vacuum-separated Hf0.5Zr0.5O2 (110) slab containing 6 cation planes and constructed from the tetragonal structure (space group P42/nmc), indices in the a, b, c = 3.6, 3.6, 5.2 Å setting, Hf/Zr alternating plane by plane, after adsorption of 3 H2O per side per 26 Å² cell
functional: HSE06 on r²SCAN+rVV10 geometries
remark: not checked against measurements; some molecules are loosely bound and turn easily; sensitive to the arrangement of H; the k-mesh can miss a band edge
higher of the two faces' vacuum levels minus the valence band edge energy: 7.01 eV
ionization energy of the surface with the lower vacuum level: 6.69 eV
electron affinity χ on the side with the higher vacuum level: 1.20 eV
χ (surface with lower E_vac): 0.88 eV
calculated bandgap energy (counting any surface states): 5.8 eV

a free-standing (101) film of 8 cation layers cut from polar orthorhombic (Pca21) HfO2, polar axis c, with 1 × (O added as a peroxide) on each face per 36 Å² cell
functional: HSE06 on r²SCAN+rVV10 geometries
remark: not checked against measurements; it may have no barrier to the lower form; only metastable; the k-mesh can miss a band edge
ionization energy I at the face with positive polarization charge: 5.49 eV
ionization potential of the negatively polarized surface: 7.78 eV
electron affinity (positive polarization face): 2.19 eV
electron affinity χ of the negatively poled surface: 4.48 eV
calculated bandgap energy (counting any surface states): 3.3 eV